Calculated properties

formula & symmetry & system & functional & result \\
\hline
Ga4N3As & P3m1, No. 156 & +3% biaxial strain parallel to (10-10) & hybrid DFT (HSE06) & calculated VBM–CBM gap 0.0 eV \\
ordered Cd0.125Zn0.875Te & P3m1, No. 156 & - & DFT (r2SCAN) & lowest optical phonon frequency at Γ (imaginary shown as negative) 19.22 cm^-1; κl,avg (300 K) 7.785 W/mK; in-plane (⊥ c) lattice thermal conductivity at 300 K 8.682 W/mK; mean phonon thermal conductivity κph at 300 K, excluding phonon-isotope scattering 8.035 W/mK \\
ordered CsYS1.5Te0.5 & P3m1, No. 156 & - & MACE-MPA-0 (machine-learned potential) & C44 21.14 GPa; Poisson's ratio (Hill) 0.244; longitudinal acoustic velocity (polycrystalline average) 3.861 km s⁻¹; vt (polycrystal) 2.246 km s⁻¹; Debye temperature from elastic constants 234.2 K \\
AuAlTe2 & I-42d & - & DFT (PBEsol) & lowest optical phonon frequency at Γ (imaginary shown as negative) 23.49 cm^-1 \\